DFT results

| Crystal | Symmetry | Theory | Result |
|---|---|---|---|
| Ga3Y3Ge | Imm2 | r2SCAN | C44 47.8 GPa; C55 51.7 GPa; C66 72.0 GPa |
| Ti4Ru3Ir | Pmmm | r2SCAN | C44 155 GPa; C55 98.9 GPa; C66 99.1 GPa |
| Ag2Te4O11 | P-1 | r2SCAN | C45 -15.1 GPa; C46 3.3 GPa; C56 1.2 GPa |
| CuPt3B | C2/m | r2SCAN | C44 33.9 GPa; C55 39.4 GPa; C66 76.1 GPa; C15 -5.2 GPa; C25 8.2 GPa; C35 -10.2 GPa |
| Ga8Ir3Er3 | Immm | r2SCAN | C44 61.0 GPa; C55 83.2 GPa; C66 51.2 GPa |
| Fe3Si4 | C2/m | r2SCAN | C44 106 GPa; C55 95.5 GPa; C66 76.2 GPa; C15 -25.0 GPa; C25 -2.3 GPa; C35 -12.8 GPa |
| C6H6CeNO8S | P-1 | r2SCAN+rVV10 | C45 -5.1 GPa; C46 1.1 GPa; C56 0.3 GPa |
| ScZr2Nb | P4/mmm | r2SCAN | C11 134 GPa; C12 56.9 GPa; C13 75.9 GPa; C33 90.1 GPa; C44 34.8 GPa; C66 42.6 GPa |
| ZnHf3N | Cmcm | r2SCAN | C11 311 GPa; C12 116 GPa; C13 90.0 GPa; C22 250 GPa; C23 92.5 GPa; C33 307 GPa |
| Na2ZnSi2O6 | Fdd2 | r2SCAN | C44 45.1 GPa; C55 55.0 GPa; C66 44.5 GPa |
| Nb6O | C2/m | r2SCAN | C46 14.1 GPa |
| Zn3RhZr4 | P4/mmm | r2SCAN | C11 163 GPa; C12 115 GPa; C13 106 GPa; C33 157 GPa; C44 43.6 GPa; C66 66.5 GPa |
| AuPdCa2 | P4/mmm | r2SCAN | C11 91.5 GPa; C12 42.0 GPa; C13 41.5 GPa; C33 87.3 GPa; C44 26.0 GPa; C66 24.1 GPa |
| Ca3Ag3SbP2 | P-62m | r2SCAN | C11 116 GPa; C12 33.8 GPa; C13 45.7 GPa; C33 128 GPa; C44 43.5 GPa |
| RhLa2N3 | Immm | r2SCAN | C11 207 GPa; C12 104 GPa; C13 82.6 GPa; C22 427 GPa; C23 109 GPa; C33 280 GPa |
| C4H8CdCl2N8 | P21/c | r2SCAN+rVV10 | C11 29.0 GPa; C12 13.0 GPa; C13 19.6 GPa; C22 33.3 GPa; C23 16.9 GPa; C33 54.5 GPa |
| InSiSe3 | P-31m | r2SCAN+rVV10 | C11 109 GPa; C12 33.9 GPa; C13 9.1 GPa; C33 32.3 GPa; C44 7.6 GPa; C15 2.0 GPa |
| C10H8BiCl3N2 | P-1 | r2SCAN+rVV10 | C24 1.7 GPa; C25 -0.7 GPa; C26 36.3 GPa; C34 -0.5 GPa; C35 1.4 GPa; C36 -3.5 GPa |
| Ba6Co25S27 | P-1 | r2SCAN | C45 -0.8 GPa; C46 0.0 GPa; C56 -0.2 GPa |
| Ti3PtN | I4/mcm | r2SCAN | C11 311 GPa; C12 154 GPa; C13 150 GPa; C33 381 GPa; C44 81.6 GPa; C66 138 GPa |
| AgRu(SO4)2 | C2/m | r2SCAN | C44 28.3 GPa; C55 17.7 GPa; C66 33.0 GPa; C15 14.4 GPa; C25 19.4 GPa; C35 17.9 GPa |
| NiRhF4 | P-1 | r2SCAN+U | C24 -4.4 GPa; C25 -13.0 GPa; C26 14.1 GPa; C34 8.9 GPa; C35 -5.0 GPa; C36 -2.2 GPa |
| NiAgP4O12 | C2/c | r2SCAN+U | C44 54.1 GPa; C55 31.5 GPa; C66 29.2 GPa; C15 0.4 GPa; C25 -8.4 GPa; C35 -11.3 GPa |
| Na2Si2S5 | Cmcm | r2SCAN | C44 5.4 GPa; C55 2.9 GPa; C66 5.4 GPa |